According to r²SCAN+rVV10, HfSSe in P3m1 has a calculated electronic band gap of 0.86 eV.
At the HSE level, trigonal TiSi$_3$O$_8$ in #164 (P3m1 order with 20% unlike pairs) (remark: doubtful: it includes the strain energy of another functional's geometry) shows an energy relative to the P3m1 ordering with 50% unlike pairs of 16.95 meV atom⁻¹.
According to GGA-PBEsol, GeZnSn2O6 in R3 has a hole effective mass (harmonic mean over directions) of 1.691 mₑ.
At the rev-vdW-DF2 level, trigonal Sn$_2$S$_3$Se in #156 (-0.75% biaxial strain in the (0001) plane) shows a cell volume per atom of 23.7 A^3/atom.
At the r²SCAN level, LuNbO4 in P2/c (+0.75% biaxial strain in the (001) plane) shows a cell parameter a of 5.097 Å, a b lattice parameter of 5.403 Å, a lattice constant c of 5.230 Å, a density of 7.689 g/cm³, a mean distance to the closest neighbouring atom of 1.964 Å and a shortest O–neighbor distance in the first coordination shell of 1.862 Å.
At the HSE level, a sheet of GaAsSe$_2$Te shows a calculated electronic band gap of 0.61 eV.
At the revPBE level, cubic PtNiSi in #216 (at 15 GPa) shows a D(E) averaged from about 0.2 eV below to about 0.2 eV above E$_F$ of 0.582 states/eV per atom and an average band velocity magnitude at E$_F$ of 6.922 10⁵ m/s.
At the GGA-PBE level, tetragonal Ge$_3$Sn in #115 (+1% biaxial strain in the (100) plane) shows a calculated electronic band gap of 0.00 eV.
According to GGA-PBE, cubic Fe$_5$Co$_3$ in #229 has a formation energy from the elements of -0.07 eV atom⁻¹.
According to GGA-PBEsol, orthorhombic aluminum tantalate in #36 has a calculated electronic band gap of 3.19 eV.
According to GGA-PBEsol, hexagonal CoCuPt in #194 has a formation energy from the elements of 0.13 eV atom⁻¹.
According to SevenNet-0 (machine-learned potential), fluorite iridium oxide (remark: doubtful: the cell is unstable against strain in DFT) has a polycrystalline longitudinal sound velocity of 5.774 km/s, a v$_t$ (polycrystal) of 2.512 km/s and a Debye temperature (elastic) of 391.6 K.